Simulation summary

1. O-covered W(110) (θ = 0.5 ML, threefold hollow, 2×1) versus amorphous SiO<sub>2</sub> (4.1 OH per nm²), initial uptake of MoOCl4 with no inhibitor, precursor partial pressure 10 Pa: transition-state theory on optB88-vdW//r²SCAN+rVV10 (no better than guessing on published processes) (remark: r2SCAN+rVV10 missed its lab check on sticking probabilities; first steps on ideal surfaces, not a film's selectivity; one patch of a glass that a learned potential made; the slab has a lower form; this approach missed its lab check on selectivity; uptake on O-covered W may be too high) log10 rate ratio of uptake, O-covered W versus SiO<sub>2</sub>, at 250 °C 1.1, log10 rate ratio of uptake, O-covered W versus SiO<sub>2</sub>, at 400 °C 1.9, log10 rate ratio of uptake, O-covered W versus SiO<sub>2</sub>, at 550 °C 2.3